With r2SCAN, we obtain for Ru$_2$ZrSc in Fm$\bar{3}$m, cubic a density of 8.39 g/cm³, an energy above competing phases of -10 meV/atom, a cohesive energy of 6.28 eV/atom and a states at Fermi level of 0.39 per eV per atom.

Calculations on MgTi2O2(PO4)2 in P21/c with r²SCAN+U yield a density of 3.27 g/cm³ and an energy above competing phases of -9 meV/atom.

With r2SCAN, we obtain for CuZr$_2$Sb$_3$ in P$\bar{4}$m2, tetragonal a density of 7.63 g/cm³, an energy above competing phases of 65 meV/atom, a cohesive energy of 4.35 eV/atom and a states at Fermi level of 0.45 per eV per atom.

With r2SCAN, we obtain for Sn$_3$P$_2$O$_8$ in P2$_1$/c, monoclinic a density of 4.03 g/cm³, an energy above competing phases of -18 meV/atom and a cohesive energy of 5.01 eV/atom. Experimentally, Sn3P2O8 (amorphous) has a density of 3.823 g/cm³ (290 K).

Calculations on CdGa4Sb4Se in R3m with r²SCAN+rVV10 yield a density of 5.59 g/cm³, an energy above competing phases of 7 meV/atom and a cohesive energy of 3.04 eV/atom.

With r2SCAN, we obtain for Mg$_3$SeS$_2$ in P$\bar{3}$m1, trigonal a density of 3.22 g/cm³, an energy above competing phases of 15 meV/atom and a cohesive energy of 3.85 eV/atom.

Calculations on AlInSb$_2$ in P$\bar{4}$m2, tetragonal with r²SCAN+rVV10 yield a density of 5.04 g/cm³, an energy above competing phases of 8 meV/atom and a cohesive energy of 3.21 eV/atom.

Calculations on FeS$_2$O$_6$ in P$\bar{1}$, triclinic with r²SCAN+U yield a density of 2.76 g/cm³ and an energy above competing phases of 71 meV/atom.

With r2SCAN, we obtain for rock-salt SnAs in Fm$\bar{3}$m, cubic a density of 6.77 g/cm³, an energy above competing phases of 29 meV/atom, a cohesive energy of 3.11 eV/atom and a states at Fermi level of 0.31 per eV per atom.

Calculations on MgPd7Au4 in P-1 with r2SCAN yield a density of 13.59 g/cm³, an energy above competing phases of 5 meV/atom, a cohesive energy of 3.90 eV/atom and a states at Fermi level of 0.49 per eV per atom.

Calculations on Sn$_{10}$La$_{11}$ in I4/mmm, tetragonal with r2SCAN yield a density of 6.55 g/cm³, an energy above competing phases of 14 meV/atom, a cohesive energy of 4.52 eV/atom and a states at Fermi level of 0.56 per eV per atom.

Calculations on Pb$_4$Hg in R$\bar{3}$m, rhombohedral with r2SCAN yield a density of 11.40 g/cm³, an energy above competing phases of 12 meV/atom, a cohesive energy of 2.33 eV/atom and a states at Fermi level of 0.50 per eV per atom. In the lab, Hg0.2Pb0.8 (fcc solid solution, Fm-3m) shows a density of 11.8 g/cm³ (X-ray density).

Calculations on BeCd$_3$O$_4$ in Pmn2$_1$, orthorhombic with r2SCAN yield a density of 6.46 g/cm³, an energy above competing phases of 107 meV/atom and a cohesive energy of 3.88 eV/atom.

Calculations on double perovskite WNiCa$_2$O$_6$ with r²SCAN+U yield a density of 6.05 g/cm³ and an energy above competing phases of -3 meV/atom.

With r²SCAN+rVV10, we obtain for Sn$_2$ZnMgSb$_4$ in I$\bar{4}$, tetragonal a density of 5.17 g/cm³, an energy above competing phases of 21 meV/atom and a cohesive energy of 2.83 eV/atom.

With r2SCAN, we obtain for Er2Mg2Rh in I4/mmm a density of 6.98 g/cm³, an energy above competing phases of 19 meV/atom and a states at Fermi level of 0.63 per eV per atom.

Calculations on BiNi$_2$Sr$_5$ in I4/mcm, tetragonal with r2SCAN yield a density of 4.78 g/cm³, an energy above competing phases of 98 meV/atom and a cohesive energy of 2.85 eV/atom.

With r2SCAN, we obtain for Y$_{10}$Ge$_3$Bi$_3$ in P$\bar{6}$2m, hexagonal a density of 6.63 g/cm³, an energy above competing phases of 51 meV/atom, a cohesive energy of 4.59 eV/atom and a states at Fermi level of 0.66 per eV per atom.

With r2SCAN, we obtain for NiRhB in Pnma a density of 9.74 g/cm³, an energy above competing phases of 33 meV/atom, a cohesive energy of 5.71 eV/atom and a states at Fermi level of 0.77 per eV per atom.

With r2SCAN, we obtain for La6BO6N3 in Cmcm a density of 6.48 g/cm³, an energy above competing phases of -19 meV/atom and a cohesive energy of 6.74 eV/atom. As measured, La6BO6N3 (Cmcm) has a density of 6.437 g/cm³ (orthorhombic, calculated from X-ray cell).

With r2SCAN, we obtain for NbRbS$_3$ in Cmc2$_1$, orthorhombic a density of 3.11 g/cm³, an energy above competing phases of 9 meV/atom and a cohesive energy of 4.50 eV/atom.

Calculations on Bi$_3$Te$_2$Se$_2$ in R$\bar{3}$m, rhombohedral with r²SCAN+rVV10 yield a density of 7.78 g/cm³, an energy above competing phases of 65 meV/atom, a cohesive energy of 2.84 eV/atom and a states at Fermi level of 0.375 per eV per atom.

Calculations on Pd$_2$CsO$_3$ in R$\bar{3}$m, rhombohedral with r2SCAN yield a density of 5.81 g/cm³, an energy above competing phases of -43 meV/atom and a cohesive energy of 3.79 eV/atom.

With r2SCAN, we obtain for LiMg3Ga3 in C2/m a density of 3.62 g/cm³, an energy above competing phases of 59 meV/atom, a cohesive energy of 2.34 eV/atom and a states at Fermi level of 0.23 per eV per atom.

Calculations on Rb2Cd2Si2O7 in P-31m with r²SCAN+rVV10 yield a density of 5.40 g/cm³, an energy above competing phases of 6 meV/atom and a cohesive energy of 4.92 eV/atom.

Calculations on CsNO$_2$ in P3$_1$21, trigonal with rev-vdW-DF2 yield a density of 3.75 g/cm³ and an energy above competing phases of -15 meV/atom. Experiment gives CsNO2 (cubic, Pm-3m) a density of 3.5 g/cm³.

Calculations on CuPS in Pnma, orthorhombic with r²SCAN+rVV10 yield a density of 4.10 g/cm³, an energy above competing phases of 3 meV/atom, a cohesive energy of 3.88 eV/atom and a states at Fermi level of 0.05 per eV per atom.

Calculations on Mo$_4$Nb$_3$Ti$_2$ in P$\bar{3}$m1, trigonal with r2SCAN yield a density of 8.51 g/cm³, an energy above competing phases of 22 meV/atom, a cohesive energy of 5.78 eV/atom and a states at Fermi level of 1.05 per eV per atom.

Calculations on CeTe$_2$I$_2$ in C2/m, monoclinic with r²SCAN+rVV10 yield a density of 5.36 g/cm³, an energy above competing phases of 101 meV/atom and a cohesive energy of 3.55 eV/atom.

Calculations on Bi8Se3 in R-3m with r²SCAN+D4 yield a density of 8.81 g/cm³, an energy above competing phases of 8 meV/atom and a states at Fermi level of 0.06 per eV per atom.

Calculations on Fe$_{10}$V$_2$Tb in Immm, orthorhombic with r2SCAN yield a density of 7.79 g/cm³, an energy above competing phases of 61 meV/atom and a states at Fermi level of 0.53 per eV per atom.

Calculations on Ge$_3$Se$_4$ in C2/m, monoclinic with r2SCAN yield a density of 5.50 g/cm³, an energy above competing phases of 133 meV/atom, a cohesive energy of 3.25 eV/atom and a states at Fermi level of 0.33 per eV per atom.